DFT results

- rhombohedral lanthanum cobalt manganese oxide, double counting: following, kelvin: 600: PBEsol+DMFT at 600 K relative spectral weight of the magnetic ions at the poorer edge of that gap 25 %
- orthorhombic CN₄Si₂ in Aea2: DFT (r2SCAN) ρ_calc 2.23 g/cm^3, signed distance to the hull of all other phases (positive above) 85 meV/atom, cohesive energy Ec 5.93 eV/atom